gaseous RhCp(CO)(PF3)⁺ (doublet, cation of: carbonyl(cyclopentadienyl)(trifluorophosphine)rhodium) was studied in ωB97X-D3(BJ), where its shortest Rh-C distance (center to ligand) equals 1.952 Å, its longest Rh-C distance (center to ligand) equals 2.254 Å, its Rh-P distance equals 2.226 Å, its C-Rh-Cp angle equals 130 degrees, its C-Rh-P angle equals 96 degrees and its Cp-Rh-P angle equals 128 degrees.
Within ωB97X-D3(BJ), gaseous RhCp(chd)⁻ (doublet, rearranged, anion of: (1,3-cyclohexadiene)(cyclopentadienyl)rhodium) (remark: the ion is at best metastable) is found to have a shortest Rh-C distance of 2.060 Å.
gaseous RhCp(C4H6) (C4H6: butadiene) was studied in PBE0-D3(BJ), where its shortest Rh-C distance (centre to ligand) equals 2.091 Å, its longest Rh-C distance (centre to ligand) equals 2.263 Å, its intrinsic atomic orbital charge on the central Rh equals 0.71 e and its Bader charge on the central Rh equals 0.49 e.
Within ωB97X-D3(BJ), gaseous Rh(EtCp)(C2H4)2 (name: (ethylcyclopentadienyl)bis(ethylene)rhodium) is found to have a shortest Rh-C distance (center to ligand) of 2.103 Å, a longest Rh-C distance (center to ligand) of 2.280 Å, a C2H4-Rh-C2H4 angle of 96 degrees and a C2H4-Rh-EtCp angle of 132 degrees.